First-principles data

Compound, Symmetry, Theory, Average volume per atom [Å3/atom]
Ni₄SbSm, Cmmm, DFT (r2SCAN), 15
TiSnO3, R3m, DFT (r2SCAN), 13
Ag₂GeNi₃, P1̄, DFT (r2SCAN), 13
YScAg2, Fm-3m, DFT (PBE), 22